## aluminum nitride (AlN), complex formed by a Ti-on-Al substitution and a Zn-on-Al substitution, charge +1, spin 1/2, about Cs symmetry, nucleus: Al with 4 N at 1.87 to 1.91 Å, 1.91 Å from the atom with the most spin
hybrid DFT (HSE06) results
²⁷Al CQ: 4.74 MHz
nuclear quadrupole coupling asymmetry η: 0.32
spin-up minus spin-down electron count in the atom's Voronoi cell: -0.001 electrons
s contribution to the site's PAW-sphere spin magnetisation: -0.003 electrons
integrated p spin density inside the atomic PAW sphere: -0.003 electrons
d-orbital spin population in the atom's PAW sphere: 0.004 electrons

## alpha-alumina in No. 167, Co interstitial, charge 0, spin 1/2, about C1 symmetry, nucleus: Al with 5 O at 1.83 to 1.99 Å, 2.38 Å from the atom with the most spin
hybrid DFT (HSE06) results
remark: this charge is never the stable one
²⁷Al CQ: 4.99 MHz
nuclear quadrupole coupling asymmetry η: 0.33
spin-up minus spin-down electron count in the atom's Voronoi cell: -0.015 electrons
s contribution to the site's PAW-sphere spin magnetisation: -0.004 electrons
integrated p spin density inside the atomic PAW sphere: -0.005 electrons
d-orbital spin population in the atom's PAW sphere: -0.002 electrons